First-principles data

Q: What does HISS give for iron substituting for hafnium in monoclinic HfO2 (N↑ − N↓ equivalent to 6 μB at q = +2 and 5 μB at q = +1) (remark: the same atoms are lower as another defect; the spin is unsure; the host itself traps this carrier about as well; this method missed its lab check)?
A: The (2+/+) defect level above the top of the valence band is 0.76 eV and the (2+/+) defect level below the bottom of the conduction band is 5.82 eV.

Q: What does HSE06 hybrid DFT give for Ta on W's site in 2H-WSe2 (P63/mmc) (remark: spin-orbit coupling matters here, and is left out; may be too deep; less sure for a partly filled d or f shell; this method missed its lab check)?
A: The acceptor ionization energy (0/−) is 0.17 eV and the (0/−) defect level below the bottom of the conduction band is 1.35 eV.

Q: What does HISS give for hydrogen at an interstitial site adjacent to hydrogen at an interstitial site in 4H-SiC (N↑ − N↓ equivalent to 1 μB at q = -1 and 0 μB at q = -2) (remark: one charge is never the lowest (negative U); the pair isn't bound at some charges; this method missed its lab check)?
A: The (−/2−) defect level above the top of the valence band is 1.84 eV and the (−/2−) defect level below the bottom of the conduction band is 1.84 eV.

Q: What does r2SCAN+rVV10 on r2SCAN geometries give for an extra Ir atom in amorphous Al2O3 (mean over cells' lowest sites) (remark: not checked against measurements; a learned potential made the glass)?
A: The (3+/2+) defect level above the top of the valence band is 0.95 eV, the (2+/+) defect level above the top of the valence band is 1.49 eV, the (+/0) defect level above the top of the valence band is 2.51 eV and the acceptor ionization energy (0/−) is 2.53 eV.

Q: What does r2SCAN with HSE06 band edges give for vanadium substituting for zinc in ZnInGaO4 (R3m) (remark: less sure for a partly filled d or f shell; an unsure finite-size correction; the host's gap may be too narrow; this method missed its lab check)?
A: The (3+/2+) defect level above the top of the valence band is 1.83 eV and the (3+/2+) defect level below the bottom of the conduction band is 1.19 eV.

Task: estimate the DD-r2SCAN result for Cu on Sn's site in rutile SnO2 (P42/mnm) (in its lowest form at each charge) (remark: the spin is unsure; not checked against measurements).
Answer: (+/0) defect level above the top of the valence band 1.01 eV, shift per unit pressure of the (+1/0) defect level measured from the valence band edge, ET − EV -11 meV/GPa and d(EC − ET)/dp, +1/0 level 65 meV/GPa

Q: What does HSE06 hybrid DFT give for magnesium at an interstitial site in romarchite (SnO) (remark: an unsure finite-size correction; a lower state may be missing; a less sure level; a charge may not be stable; this method missed its lab check)?
A: The (2+/+) defect level above the top of the valence band is 0.21 eV, the (2+/+) defect level below the bottom of the conduction band is 0.14 eV, the (+/0) defect level above the top of the valence band is 0.29 eV and the donor ionization energy (+/0) is 0.06 eV.

Q: What does DD-RSH-CAM give for tungsten at an interstitial site in anatase TiO2 (remark: a lower state may be missing; spin-orbit coupling matters here, and is left out; less sure for a partly filled d or f shell; this method missed its lab check)?
A: The (4+/3+) defect level above the top of the valence band is 3.66 eV, the (4+/3+) defect level below the bottom of the conduction band is 1.00 eV, the (3+/2+) defect level above the top of the valence band is 4.02 eV and the (3+/2+) defect level below the bottom of the conduction band is 0.64 eV.

Q: What does dielectric-dependent range-separated hybrid r2SCAN give for S-site N2 substitutional in a freestanding trigonal-prismatic (2H) MoS2 monolayer (remark: the same atoms are lower as another defect; such values missed their lab check)?
A: The (+/0) defect level above the top of the valence band is 0.58 eV, the donor ionization energy (+/0) is 2.18 eV, the Fermi-level position of the +1/0 charge-state transition, with the vacuum level as zero is -6.08 eV, the acceptor ionization energy (0/−) is 2.40 eV, the (0/−) defect level below the bottom of the conduction band is 0.36 eV and the Fermi-level position of the 0/-1 charge-state transition, with the vacuum level as zero is -4.26 eV.

Q: What does DD-RSH-CAM + a hydrogenic model with r2SCAN's band mass give for magnesium at an interstitial site in 1T-HfS2 (remark: a lower state may be missing; this method missed its lab check)?
A: The (2+/+) defect level above the top of the valence band is 1.95 eV, the (2+/+) defect level below the bottom of the conduction band is 0.10 eV, the (+/0) defect level above the top of the valence band is 2.02 eV and the donor ionization energy (+/0) is 0.02 eV.

Q: What does DD-RSH-CAM give for tungsten at an interstitial site in InAl7N8 (Cm) (ordered alloy) (remark: a lower state may be missing; spin-orbit coupling matters here, and is left out; less sure for a partly filled d or f shell; this method missed its lab check)?
A: The (+/0) defect level above the top of the valence band is 4.75 eV and the donor ionization energy (+/0) is 0.47 eV.

Task: estimate the rev-vdW-DF2 result for vanadium on Mo's site in free-standing monolayer 2H-MoSe2 (remark: such values missed their lab check).
Answer: (+/0) defect level above the top of the valence band -0.24 eV, donor ionization energy (+/0) 1.73 eV, Fermi-level position of the +1/0 charge-state transition, with the vacuum level as zero -5.77 eV, acceptor ionization energy (0/−) 0.45 eV, (0/−) defect level below the bottom of the conduction band 1.04 eV and Fermi-level position of the 0/-1 charge-state transition, with the vacuum level as zero -5.08 eV